Simulation summary

cubic titanium trialuminide, substitutional Bi on the Ti site, 1 in 8
functional: PET-OMat-S (machine-learned potential)
substitution energy: 4.15 eV